DFT results

Compound	Symmetry	Case	Functional	Remark	Calculated band gap [eV]	experiment
trigonal Pb2CdI6	P-31m, trigonal	-	DFT-HSE06	-	2.99	-
trigonal Hf4Si2CO	P-3m1, trigonal	-	DFT-PBEsol	-	0.00	-
rhombohedral LaZnGeI	R-3m, rhombohedral	ε_biax = +2.4% in the (0001) plane	HSE06+D3	-	1.18	-
tetragonal Li2Bi2O2SSe	P4mm, tetragonal	-	GW (G0W0 from r2SCAN)	-	2.36	-
hexagonal Y3IrAl3SnGe	P-6, hexagonal	ε_[11-20] = +1.5%, uniaxial	WC	-	0.00	-
triclinic Ba4Cu2Au	P-1, triclinic	atomic ordering with P-1 symmetry	DFT-HSE06	-	0.00	-
ZrMo2O8	C2/m	+0.8% uniaxial strain along [001]	HSE06+D3(BJ)	-	4.32	-
TiMoMgC	P63mc	-	mTASK	-	0.00	-
rhombohedral Co6Al	R-3, rhombohedral	under 6 GPa pressure	PBEsol+DMFT	-	0.00	-
tetragonal PtPdFe3	I4mm, tetragonal	-	DFT-HSE06	-	0.00	-
tetragonal NaInGa4Se8	P-42m, tetragonal	in the CuInGa4Se8 lattice	optB86b-vdW	-	0.67	-
rhombohedral Hf3Ru4Zn	R-3m, rhombohedral	-	r2SCAN+D3(BJ)-ATM	-	0.00	-
orthorhombic dimanganese nitride	Pnnm, orthorhombic	ε_biax = +2% in the (001) plane	DFT-r2SCAN	-	0.00	-
orthorhombic TiPt3Cu2	Cmmm, orthorhombic	-	HISS+SOC	-	0.00	-
triclinic Y2Al3InN6	P1, triclinic	-	DFT-HSE06	-	3.35	-
2H-ScCuO2	-	+3.6% shear, axes [1-100] and [11-20]	DFT-HSE06	-	3.63	unstrained ScCuO2 (phase not stated): optical gap 3.3 eV
tetragonal SrMoFeP2	I-4m2, tetragonal	parallel magnetic moments	HISS	-	0.00	-
monoclinic ordered CdTe0.375Se0.625	Cm, monoclinic	-	r2SCAN+rVV10	-	0.88	-
orthorhombic TiHf2VO8	C222, orthorhombic	under biaxial strain of +2% in the (100) plane, other dimensions fixed	DFT-HSE06	doubtful	1.93	-
orthorhombic HfNi2Ru4Zn	Amm2, orthorhombic	ε_biax = -2.25% in the (001) plane	mBEEF	-	0.00	-
cubic CsLaTa2O6	Fm-3m, cubic	-	DFT-r2SCAN	-	0.00	-
rhombohedral Sr2BaAsPO8	R3m, rhombohedral	-	DFT-HSE06	-	6.32	-
orthorhombic BaCaCdSb2	Cmc2_1, orthorhombic	-	DFT-HSE06	-	0.81	-
cubic TaMo	Pm-3m, cubic	-	GW (G0W0 from PBEsol)	-	0.00	-
monoclinic YFeIn	C2/m, monoclinic	-	r2SCAN+rVV10	-	0.00	-
cubic LaAlF6	Fm-3m, cubic	-	DD-RSH-CAM	-	14.11	-
monoclinic CdAl4Se7	C2/c, monoclinic	-	DFT-HSE06	-	1.84	-
SrMgAl3	I-4m2	-	HISS	-	0.00	-
tetragonal Li3CrO8	I-42m, tetragonal	-	RS-DDH	-	4.29	-
Sc3CuSiS7	P63	-	DFT-r2SCAN	-	1.88	-
InSb3S2Te4	Pm	+2% biaxial strain in the (001) plane	GW (G0W0 from HSE06)	-	0.54	-
monoclinic Cd2Zn4S2TeSe3	Cm, monoclinic	ε_[001] = +2%, uniaxial	DFT-PBEsol	-	0.65	-